Simulation summary

gallium(III) arsenide (GaAs), gold at the gallium position (AuGa)
functional: r²SCAN with HSE06 band edges
zero-phonon line for hole capture in charge state -2: 0.88 eV
Franck–Condon relaxation energy on hole trapping by the -2 charge state: 0.09 eV
spectral width of the emission at T = 300 K (h⁺ capture, initial q = -2): 0.16 eV

Al7BN8 [Cm], carbon at the boron position (CB), chemically ordered alloy
functional: DD-RSH-CAM
remark: this method missed its lab check on levels
zero-phonon line for hole capture in charge state 0: 3.74 eV
Franck–Condon relaxation energy on hole trapping by the 0 charge state: 1.01 eV
⟨ħω⟩ (h⁺ capture, initial q = 0): 95 meV
Huang–Rhys factor (lower bound) for hole capture in the 0 charge state: 10.6
classical hole capture barrier (q = 0): 1.85 eV
E_em (radiative h⁺ capture, initial charge 0): 2.73 eV

alpha-quartz SiO2 [P3221], Sb on Si's site
functional: r²SCAN with HSE06 band edges
remark: this method missed its lab check on levels
zero-phonon line for hole capture in charge state -1: 4.05 eV
Franck–Condon relaxation energy on hole trapping by the -1 charge state: 1.45 eV
⟨ħω⟩ (h⁺ capture, initial q = -1): 74 meV
spectral width of the emission at T = 300 K (h⁺ capture, initial q = -1): 0.82 eV

h-boron nitride, zirconium at the boron position (ZrB)
functional: r²SCAN+rVV10 with HSE06 band edges
remark: this method missed its lab check on levels
zero-phonon line for hole capture in charge state 0: 3.67 eV
Franck–Condon relaxation energy on hole trapping by the 0 charge state: 0.48 eV
⟨ħω⟩ (h⁺ capture, initial q = 0): 111 meV
classical hole capture barrier (q = 0): 5.31 eV
spectral width of the emission at T = 300 K (h⁺ capture, initial q = 0): 0.55 eV

hexagonal lanthana, tantalum at the lanthanum position (TaLa)
functional: r²SCAN with HSE06 band edges
remark: a charge may not be stable
zero-phonon line for hole capture in charge state +1: 4.22 eV
Franck–Condon relaxation energy on hole trapping by the +1 charge state: 1.37 eV
⟨ħω⟩ (h⁺ capture, initial q = +1): 52 meV
classical hole capture barrier (q = +1): 1.48 eV
spectral width of the emission at T = 300 K (h⁺ capture, initial q = +1): 0.72 eV

B-tantala, copper interstitial defect (Cu_i)
functional: DD-RSH-CAM
remark: a lower state may be missing; this method missed its lab check on levels
zero-phonon line for hole capture in charge state +1: 4.21 eV
Franck–Condon relaxation energy on hole trapping by the +1 charge state: 1.36 eV
⟨ħω⟩ (h⁺ capture, initial q = +1): 54 meV
classical hole capture barrier (q = +1): 1.49 eV
E_em (radiative h⁺ capture, initial charge +1): 2.85 eV
spectral width of the emission at T = 300 K (h⁺ capture, initial q = +1): 0.72 eV

C [Fd-3m], Ce on C's site
functional: r²SCAN with HSE06 band edges
remark: not converged with the cell's size; not checked against measurements
ZPL energy for electron capture by the +1 charge state: 3.73 eV
relaxation energy E_rel (electron capture, initial charge +1): 0.47 eV
average phonon energy ⟨ħω⟩ for electron trapping at a defect of charge +1: 63 meV
lower bound on the Huang–Rhys factor S for electron capture in charge state +1: 7.4
classical CC-diagram barrier to nonradiative electron trapping by a defect of charge +1: 5.70 eV
emission FWHM at 300 K for electron capture in charge state +1: 0.44 eV

polar orthorhombic hafnia [Pca21], carbon at the hafnium position (CHf)
functional: DD-RSH-CAM
remark: a charge may not be stable
ZPL energy for electron capture by the +1 charge state: 5.38 eV
relaxation energy E_rel (electron capture, initial charge +1): 1.53 eV
average phonon energy ⟨ħω⟩ for electron trapping at a defect of charge +1: 54 meV
lower bound on the Huang–Rhys factor S for electron capture in charge state +1: 28.0
classical CC-diagram barrier to nonradiative electron trapping by a defect of charge +1: 2.43 eV
PL peak position for radiative electron capture by the +1 charge state: 3.85 eV

calcium fluoride (CaF2) [Fm-3m], yttrium at the calcium position (YCa)
functional: DD-RSH-CAM
remark: a lower state may be missing; this method missed its lab check on levels
zero-phonon line for hole capture in charge state 0: 11.86 eV
Franck–Condon relaxation energy on hole trapping by the 0 charge state: 1.90 eV
⟨ħω⟩ (h⁺ capture, initial q = 0): 47 meV
Huang–Rhys factor (lower bound) for hole capture in the 0 charge state: 40.2
classical hole capture barrier (q = 0): 13.04 eV
E_em (radiative h⁺ capture, initial charge 0): 9.96 eV

β-silicon nitride, magnesium at the silicon position (MgSi)
functional: r²SCAN with HSE06 band edges
ZPL energy for electron capture by the -1 charge state: 4.15 eV
relaxation energy E_rel (electron capture, initial charge -1): 0.78 eV
average phonon energy ⟨ħω⟩ for electron trapping at a defect of charge -1: 93 meV
lower bound on the Huang–Rhys factor S for electron capture in charge state -1: 8.3
classical CC-diagram barrier to nonradiative electron trapping by a defect of charge -1: 3.64 eV
emission FWHM at 300 K for electron capture in charge state -1: 0.65 eV

ZrO2 [P42/nmc], W on Zr's site
functional: HSE06
zero-phonon line for hole capture in charge state +1: 3.50 eV
Franck–Condon relaxation energy on hole trapping by the +1 charge state: 1.18 eV
⟨ħω⟩ (h⁺ capture, initial q = +1): 75 meV
Huang–Rhys factor (lower bound) for hole capture in the +1 charge state: 15.9
classical hole capture barrier (q = +1): 1.13 eV
E_em (radiative h⁺ capture, initial charge +1): 2.31 eV

cubic indium(III) oxide, selenium at the oxygen position (SeO)
functional: r²SCAN with HSE06 band edges
zero-phonon line for hole capture in charge state 0: 1.49 eV
Franck–Condon relaxation energy on hole trapping by the 0 charge state: 0.70 eV
⟨ħω⟩ (h⁺ capture, initial q = 0): 37 meV
Huang–Rhys factor (lower bound) for hole capture in the 0 charge state: 18.7
classical hole capture barrier (q = 0): 0.23 eV
spectral width of the emission at T = 300 K (h⁺ capture, initial q = 0): 0.48 eV

In3AlAs4 [P-43m], Ta on Al's site, an ordered alloy
functional: HSE06
ZPL energy for electron capture by the +2 charge state: 0.57 eV
relaxation energy E_rel (electron capture, initial charge +2): 0.10 eV
average phonon energy ⟨ħω⟩ for electron trapping at a defect of charge +2: 24 meV
lower bound on the Huang–Rhys factor S for electron capture in charge state +2: 4.1
classical CC-diagram barrier to nonradiative electron trapping by a defect of charge +2: 0.55 eV
PL peak position for radiative electron capture by the +2 charge state: 0.47 eV

wurtzite cadmium sulphide [P63mc], germanium at the cadmium position (GeCd)
functional: r²SCAN+rVV10 with HSE06 band edges
remark: a charge may not be stable
zero-phonon line for hole capture in charge state +1: 1.40 eV
Franck–Condon relaxation energy on hole trapping by the +1 charge state: 0.82 eV
⟨ħω⟩ (h⁺ capture, initial q = +1): 31 meV
Huang–Rhys factor (lower bound) for hole capture in the +1 charge state: 26.0
classical hole capture barrier (q = +1): 0.11 eV
spectral width of the emission at T = 300 K (h⁺ capture, initial q = +1): 0.51 eV

YAl3N4 [Cm], chromium at the yttrium position (CrY), chemically ordered alloy
functional: r²SCAN with HSE06 band edges
remark: this method missed its lab check on levels
zero-phonon line for hole capture in charge state 0: 2.56 eV
Franck–Condon relaxation energy on hole trapping by the 0 charge state: 0.70 eV
⟨ħω⟩ (h⁺ capture, initial q = 0): 79 meV
Huang–Rhys factor (lower bound) for hole capture in the 0 charge state: 8.9
classical hole capture barrier (q = 0): 1.22 eV
spectral width of the emission at T = 300 K (h⁺ capture, initial q = 0): 0.58 eV

PZT 50/50 (Pb2ZrTiO6) [R3m], ruthenium interstitial defect (Ru_i)
functional: DD-RSH-CAM
remark: a lower state may be missing; this method missed its lab check on levels
zero-phonon line for hole capture in charge state +1: 2.56 eV
Franck–Condon relaxation energy on hole trapping by the +1 charge state: 0.63 eV
⟨ħω⟩ (h⁺ capture, initial q = +1): 53 meV
Huang–Rhys factor (lower bound) for hole capture in the +1 charge state: 11.8
classical hole capture barrier (q = +1): 1.50 eV
E_em (radiative h⁺ capture, initial charge +1): 1.94 eV

3C-silicon carbide [F-43m], ruthenium at the silicon position (RuSi)
functional: DD-RSH-CAM
ZPL energy for electron capture by the +1 charge state: 1.53 eV
relaxation energy E_rel (electron capture, initial charge +1): 0.24 eV
average phonon energy ⟨ħω⟩ for electron trapping at a defect of charge +1: 91 meV
lower bound on the Huang–Rhys factor S for electron capture in charge state +1: 2.7
classical CC-diagram barrier to nonradiative electron trapping by a defect of charge +1: 1.71 eV
PL peak position for radiative electron capture by the +1 charge state: 1.29 eV

zinc orthostannate (Zn2SnO4) [P4122], gold at the zinc position (AuZn), Wyckoff position 4c, coordinated by 4 O at an average distance of 1.99 Å
functional: r²SCAN with HSE06 band edges
remark: this method missed its lab check on levels
ZPL energy for electron capture by the +1 charge state: 2.12 eV
relaxation energy E_rel (electron capture, initial charge +1): 0.79 eV
average phonon energy ⟨ħω⟩ for electron trapping at a defect of charge +1: 53 meV
classical CC-diagram barrier to nonradiative electron trapping by a defect of charge +1: 0.56 eV
emission FWHM at 300 K for electron capture in charge state +1: 0.55 eV

wurtzite GaN [P63mc], vanadium (V, which isn't a vacancy) on Ga's site
functional: r²SCAN with HSE06 band edges
remark: this method missed its lab check on levels
ZPL energy for electron capture by the +2 charge state: 1.83 eV
relaxation energy E_rel (electron capture, initial charge +2): 0.53 eV
average phonon energy ⟨ħω⟩ for electron trapping at a defect of charge +2: 85 meV
lower bound on the Huang–Rhys factor S for electron capture in charge state +2: 6.2
classical CC-diagram barrier to nonradiative electron trapping by a defect of charge +2: 0.79 eV
emission FWHM at 300 K for electron capture in charge state +2: 0.52 eV

silicon carbodiimide nitride (Si2CN4) [Aea2], boron at the silicon position (BSi)
functional: HSE06
remark: not checked against measurements
ZPL energy for electron capture by the 0 charge state: 4.53 eV
relaxation energy E_rel (electron capture, initial charge 0): 1.42 eV
average phonon energy ⟨ħω⟩ for electron trapping at a defect of charge 0: 80 meV
classical CC-diagram barrier to nonradiative electron trapping by a defect of charge 0: 1.69 eV
PL peak position for radiative electron capture by the 0 charge state: 3.11 eV
emission FWHM at 300 K for electron capture in charge state 0: 0.83 eV

cubic STO [Pm-3m], hydrogen at the oxygen position (HO)
functional: DD-RSH-CAM
remark: this method missed its lab check on levels
zero-phonon line for hole capture in charge state 0: 3.94 eV
Franck–Condon relaxation energy on hole trapping by the 0 charge state: 0.70 eV
⟨ħω⟩ (h⁺ capture, initial q = 0): 97 meV
Huang–Rhys factor (lower bound) for hole capture in the 0 charge state: 7.2
classical hole capture barrier (q = 0): 3.76 eV
E_em (radiative h⁺ capture, initial charge 0): 3.24 eV

zinc-blende AlP [F-43m], interstitial Ni
functional: DD-RSH-CAM
remark: a lower state may be missing; this method missed its lab check on levels
ZPL energy for electron capture by the +2 charge state: 1.78 eV
relaxation energy E_rel (electron capture, initial charge +2): 0.21 eV
average phonon energy ⟨ħω⟩ for electron trapping at a defect of charge +2: 48 meV
lower bound on the Huang–Rhys factor S for electron capture in charge state +2: 4.5
classical CC-diagram barrier to nonradiative electron trapping by a defect of charge +2: 2.88 eV
PL peak position for radiative electron capture by the +2 charge state: 1.57 eV

rhombohedral BTO [R3m], arsenic at the oxygen position (AsO)
functional: r²SCAN with HSE06 band edges
remark: this method missed its lab check on levels
zero-phonon line for hole capture in charge state -1: 2.72 eV
Franck–Condon relaxation energy on hole trapping by the -1 charge state: 0.65 eV
⟨ħω⟩ (h⁺ capture, initial q = -1): 63 meV
Huang–Rhys factor (lower bound) for hole capture in the -1 charge state: 10.3
classical hole capture barrier (q = -1): 1.66 eV
spectral width of the emission at T = 300 K (h⁺ capture, initial q = -1): 0.52 eV

corundum (aluminum oxide), erbium at the aluminum position (ErAl)
functional: DD-RSH-CAM
remark: the carriers may be the host's own
ZPL energy for electron capture by the +1 charge state: 8.24 eV
relaxation energy E_rel (electron capture, initial charge +1): 1.85 eV
average phonon energy ⟨ħω⟩ for electron trapping at a defect of charge +1: 76 meV
lower bound on the Huang–Rhys factor S for electron capture in charge state +1: 24.4
classical CC-diagram barrier to nonradiative electron trapping by a defect of charge +1: 5.51 eV
PL peak position for radiative electron capture by the +1 charge state: 6.39 eV